Computed values

Formula; Symmetry; Theory; Result
Na6O9Se2; Fm-3m; r2SCAN; E_f -1.48 eV/atom
YSiO3F; P-62c; r2SCAN; mean atomic volume 11.5 Å3/atom